Calculated properties

Task: estimate the r²SCAN result for the Ti-V-Ru compound Ti2VRu (space group P4/mmm, #123).
Answer: largest sphere-integrated spin magnetic moment 2.08 μB